Computed values

With DFT (r2SCAN), we obtain for C2Ta3 (P4/nmm) a crystal density of 14.89 g/cm³, an E_coh per atom of 8.39 eV per atom and a N(E_F) of 0.29 per eV per atom. With r²SCAN+rVV10, we obtain for As2SnV (Cm) a maximum magnetic moment on an individual atom of 1.79 μ_B, a volume magnetization μ_0M of 0.00 T, a modulus of the electron spin polarization P(E_F) of 0.00 % and a min(E_non-FM) − E_FM of -15 meV per magnetic atom. With r²SCAN+rVV10, we obtain for FeN6P3 (P4_32_12) a cell volume per atom of 10.9 Å³ per atom. With r²SCAN+rVV10, we obtain for FO3Sn2Y (Imm2) an incompressibility of 61 GPa. Calculations on LaMoO3 (Pnma) (bands: r2scan, kelvin: 600) with r²SCAN+DMFT on the frontier bands at 600 K yield an instantaneous local magnetic moment along one axis from DMFT on the frontier bands of 2.93 μ_B. With DFT (r2SCAN), we obtain for LaScHfO5 (C2/m) a cell volume per atom of 13.6 Å³ per atom. With DFT (r2SCAN), we obtain for the (1-21) surface of Fe13Si2 (P-1) a work function φ of 4.77 eV. With DFT (r2SCAN), we obtain for La4PZn5 (P-1) a crystal density of 6.19 g/cm³, an energy relative to the most stable decomposition products of 27 meV per atom, an E_coh per atom of 3.29 eV per atom and a N(E_F) of 0.77 per eV per atom. Calculations on Nb2O5Ru2 (P2_1/m) with DFT (r2SCAN) yield a crystal density of 6.16 g/cm³, an E_coh per atom of 6.47 eV per atom and a N(E_F) of 0.319 per eV per atom. With r²SCAN+U, we obtain for MnO13Te6 (12-32) (R-3) a specific surface energy of 0.41 J/m2. With r²SCAN+DMFT at 600 K with a fixed double counting, we obtain for Fe3Ge4RhY2 (Ibam) (double counting: fixed, bands: r2scan, kelvin: 600) a magnetic-ion character at the poorer band edge in DMFT, set to 0 if gapless or if a wide band determines the gap of 0.00 %. Calculations on Ni3MnO6 (R3) with r²SCAN+U yield an incompressibility of 211 GPa. Calculations on O4SiSn (Pnma) with r²SCAN+rVV10 yield a net spin moment of 0.00 μ_B/atom. Calculations on PtSe (R-3m) (no spin) with r²SCAN+rVV10 yield a crystal density of 11.58 g/cm³, an E_coh per atom of 4.73 eV per atom and a N(E_F) of 0.509 per eV per atom. Calculations on FeH2Mg2O20P4V4 (P-1) with r²SCAN+U yield an incompressibility of 134 GPa. Calculations on ZrAu2Al2 (F-43m) with DFT (r2SCAN) yield an enthalpy of formation of -0.55 eV per atom.